First-principles data

compound, case, functional, remark, enthalpy at 298 K with respect to the infinitely separated reactants [kJ/mol]
intermediate of the gas-phase reaction CoCp2 + Si(OCH3)(OSiH3)3 → Co(CH3O)Cp + Si(OSiH3)3(cyclo[CHCHCHCHCH]), "doublet, with both the old and the new bonds; second reactant: a molecular model of a methoxy group; surface modeled: silica", ωB97M-V//ωB97X-D3(BJ), not checked against measurements, 124.0
the reactant complex of the gas-phase ligand exchange Ir(cod)Cp + AlCl3 → Ir(cod)Cl + AlCpCl2, "singlet; cod: 1,5-cyclooctadiene", r²SCAN-D4//ωB97X-D3(BJ), not checked against measurements, -74.5
entrance-channel complex of the gas-phase Ti(CH₃)Cl₃ + AlH(CH₃)₂ → TiHCl₃ + Al(CH₃)₃ exchange reaction, singlet state, PW6B95-D3(BJ)//ωB97X-D3(BJ), not checked against measurements, -92.3
reactant complex of the gas-phase protolysis Sc(N(CH3)2)3 + HI → Sc(N(CH3)2)2I + HN(CH3)2, singlet state, r²SCAN-D4//ωB97X-D3(BJ), not checked against measurements, -43.7
reactant complex (RC) of the oxidative addition IrCl₃(g) + SiH₂Cl₂(g) → IrH(SiHCl₂)Cl₃(g), in the S = 1 spin state, ωB97M-V//ωB97X-D3(BJ), not checked against measurements; strong spin-orbit coupling is left out, -67.3
the reactant complex of the gas-phase protolysis Hf(OH)2I2 + H2O → Hf(OH)3I + HI, singlet, ωB97M-V//ωB97X-D3(BJ), not checked against measurements, -67.4
reactant complex of the gas-phase protolysis Hf(N(CH3)2)4 + (CH3)2NNH2 → Hf(CH3N(CH3)NH)(N(CH3)2)3 + HN(CH3)2, singlet state, PW6B95-D3(BJ)//ωB97X-D3(BJ), not checked against measurements, -53.8
the reactant complex of the gas-phase protolysis RhF6 + CH3CH(CH3)OH → Rh(CH3CH(CH3)O)F5 + HF, quartet, ωB97M-V//ωB97X-D3(BJ), not checked against measurements, -163.8